Task: estimate the RPBE ΔSCF on r2SCAN+rVV10 geometries result for a surface Mo atom (bonded to O and 10 Mo, and to N of the adsorbate; 0.9 Å below the adsorbate-free surface's top heavy atom) beside intact adsorbed HfCp(NMe2)3 on Mo(110), with half a layer of O in threefold hollows (2×1) (coverage 0.89 per nm²) (remark: its lab check passed, but had no case like this; at best metastable, as a reacted form is lower).
Answer: Mo 3d5/2 XPS peak position on a Fermi-referenced binding-energy scale calibrated with one measured line 228.08 eV and binding energy offset of the molybdenum 3d5/2 photoemission peak from the substrate's own peak 0.19 eV